DFT results

compound  symmetry  system  method  remark  result
cubic BN  -  substitutional O on the N site, spin-polarized, total moment 0 μB at charge state +1 and 1 μB at charge state 0  HSE06 + one-dimensional multiphonon theory  one charge is never the lowest (negative U); the carrier changes its orbital on the way; from an extrapolated curve; near or past the s-wave limit, so it only shows fast capture; such values missed their lab check badly, and real capture can be far faster  σn(T = 300 K) for direct multiphonon capture of an electron at a defect of charge +1 1.6e-13 cm²; σn(T = 150 K) for direct multiphonon capture of an electron at a defect of charge +1 2.5e-13 cm²; σn(T = 450 K) for direct multiphonon capture of an electron at a defect of charge +1 1.5e-13 cm²; Cn (300 K, direct multiphonon capture, defect charge q = +1 before capture) 3e-06 cm³/s; activation energy of the electron capture cross-section near 300 K, charge state +1 -0.01 eV
zinc blende BP  F-43m  substitutional F on the P site, charge q = 0, with off-site relaxation of F, n_def = 1×10²⁰ cm⁻³  PBEsol (partly with r²SCAN force constants) + T-matrix and Boltzmann transport  the same calculation in r2SCAN missed its lab check; from a small supercell, whose images affect the defect strongly  mean phonon-defect scattering rate at 1.5 THz (force-constant perturbation only) 0.31 ns⁻¹; mean phonon-defect scattering rate at 2 THz (force-constant perturbation only) 1.2 ns⁻¹; mean phonon-defect scattering rate at 3 THz (force-constant perturbation only) 35 ns⁻¹; mean phonon-defect scattering rate at 4 THz (force-constant perturbation only) 76 ns⁻¹; mean phonon-defect scattering rate at 6 THz (force-constant perturbation only) 130 ns⁻¹; mean phonon-defect scattering rate at 8 THz (force-constant perturbation only) 130 ns⁻¹
Si-terminated Mo₃Si(110) slab with one Cu atom substituted for Si in its uppermost atomic plane  -  -  rev-vdW-DF2  this method missed its lab check on pure metals  E_f(Cu_Si) with respect to solid Cu and Si 1.76 eV; ΔE_seg (this site minus the equivalent site at 3.2 Å depth) 0.38 eV
Cu  Fm-3m  Si solute atom at the (100) surface, Si adatom at the step of unreconstructed vicinal (9 -1 1), 11.4 Å wide terraces, one Si every 7.6 Å along the [011] step direction  PBEsol  -  vertical distance above the unrelaxed step edge -0.27 Å; signed horizontal distance from the ideal, unrelaxed step edge (downhill positive) 2.42 Å; shortest Si-Cu interatomic distance 2.33 Å
F-terminated Si(100)-(2×1) (one F per dimer atom)  -  O atom (bonded to Mo) of intact adsorbed MoO2Cl2, adsorbed at an areal density of 0.85/nm²  r²SCAN on r²SCAN+rVV10 geometries  a bond of the surface opens; less sure, as electrons probably drifted into a level that the hole pulls down  Q_Bader of O (final state, incl. core-hole charge) -0.49 e; gain in QTAIM electron population of the adsorbate due to the core hole (exaggerates the charge transfer) 0.45
polar orthorhombic (Pca21) Hf₀.₅Zr₀.₅O₂ with La on 6.25% of the cation sites and compensating vacancies on 1.56% of the O sites  -  biaxially strained (0%) (001) film, one Hf₁₅Zr₁₅La₂O₆₃ special quasi-random supercell, monodomain state, direction 1 the long axis and direction 3 the polar axis, with P measured from fluorite  LDA  not checked against measurements  elastic stiffness C11 379 GPa; elastic stiffness C22 370 GPa; elastic stiffness C33 364 GPa; elastic stiffness C23 130 GPa; elastic stiffness C13 127 GPa; elastic stiffness C12 155 GPa
Ni2NbSn  Fm-3m  r2SCAN structure  LAK  the lattice has imaginary phonons at 295 K in one or more functionals  ρ₀ × λ, isotropic constant electron mean free path 12.2 ×10⁻¹⁶ Ω m²
clean (0001) face of Al₂O₃ in the alpha phase  -  Al atom (in CH3Al; bonded to C, and to 3 O of the surface) of reacted AlMe3 (split into CH3Al (on O) and 2 × CH3 (on Al)), adsorbed at an areal density of 0.73/nm²  HSE06 ΔSCF on r²SCAN+rVV10 geometries  its lab check passed, but had no case like this; other products may be lower  ΔEB(Al 2p3/2) relative to the substrate line 0.23 eV
aluminum- and yttrium-doped Pca2_1 Hf₀.₅Zr₀.₅O₂ with the two dopants on 6.25% and 6.25% of the cation sites respectively and 3.12% of the O sites vacant for charge compensation  -  zero stress, single Hf₁₄Zr₁₄Al₂Y₂O₆₂ SQS, single domain, axis 1 ∥ long axis, axis 3 ∥ P (fluorite reference)  r²SCAN+rVV10  not checked against measurements  stress-form piezoelectric constant (e33) -1.85 C/m2; stress-form piezoelectric constant (e31) -0.53 C/m2; stress-form piezoelectric constant (e32) -1.59 C/m2; stress-form piezoelectric constant (e15) -0.26 C/m2; stress-form piezoelectric constant (e24) 1.14 C/m2
SiGe  F-43m  recoiling Si atom, bonded to 4 Ge, 144-atom cell at 0 K, kicked along [-1 -0.72 0.65], 11° from pointing at a bonded neighbour, on a line that passes 0.5 Å from the Ge atom 2.4 Å ahead, one trajectory after a recoil of 20.6 eV  r²SCAN molecular dynamics  -  PE at 36.88 fs, referenced to the perfect lattice 6.88 eV; PE at 56.29 fs, referenced to the perfect lattice 10.35 eV; PE at 82.65 fs, referenced to the perfect lattice 12.83 eV; PE at 123.21 fs, referenced to the perfect lattice 15.50 eV; PE at 186.91 fs, referenced to the perfect lattice 14.33 eV; PE at 279.3 fs, referenced to the perfect lattice 13.79 eV
cleavage of the Zn(SiCl₃)–Cl bond in gas-phase Zn(SiCl₃)Cl  -  -  B2GP-PLYP-D3(BJ)//ωB97X-D3(BJ)  not checked against measurements  bond cleavage energy at 0 K 4.41 eV
α-cristobalite SiO₂(101) surface with 4.9 single silanol groups per nm²  -  band of the antisymmetric Si-O stretch of O bonded to two Si (one mode per cell) at the reacting site after the step O-H* + Si(nPr)(OMe)3 → O-Si(nPr)(OMe)2* + MeOH, slab model with a cell area of 1.6 nm²  PBEsol  the product may have lower forms  ⟨d⟩ of the stretching bonds 1.625 Å
decomposition of surface-bound H₂ to 2 surface-bound hydrogen atoms on Mo(110) already carrying 3.6 Br per nm²  -  periodic surface cell of 1.12 square nanometres  harmonic transition-state theory on optB88-vdW//rev-vdW-DF2  the same calculation in rev-vdW-DF2 missed its lab check on clean surfaces' barriers  log10 of the rate constant of the forward reaction in s⁻¹ at 200 °C 12.7; log10 of the rate constant of the forward reaction in s⁻¹ at 300 °C 12.8; log10 of the rate constant of the forward reaction in s⁻¹ at 400 °C 12.9; log10 of the backward rate constant in site⁻¹ s⁻¹ at 300 °C and unit coverages 4.9; log10 of the reactive sticking probability at 300 °C, assuming no blocking by the layer -0.1
fragmentation of surface-bound SiF₂CH₃ into surface-bound CH₃ and SiF₂ on the silicon-terminated (10-11) face of MoSi₂ in its hexagonal form  -  -  r²SCAN+rVV10//rev-vdW-DF2  not checked against measurements  energy change of the surface reaction, each species adsorbed on its own -0.44 eV
the gas-phase oxidative addition MoCp2 + H2O → MoHCp2(OH)  -  -  PBE0-D3(BJ)//ωB97X-D3(BJ)  the same calculation in ωB97M-V missed its lab check on transition metals' reaction enthalpies  ΔrH(298 K) -67.3 kJ/mol
Al5W  P6322  r2SCAN structure  PBEsol + Boltzmann transport with a constant mean free path  not checked against measurements  three-axis-averaged transverse orbital Δρ/ρ(0) at Bℓ = 100 T nm (ℓ the mean free path) 0.64 %; three-axis-averaged transverse orbital Δρ/ρ(0) at Bℓ = 1000 T nm (ℓ the mean free path) 22 %; orbital LMR at B × MFP = 100 T nm (mean of three axes) 0.16 %; orbital LMR at B × MFP = 1000 T nm (mean of three axes) 6.3 %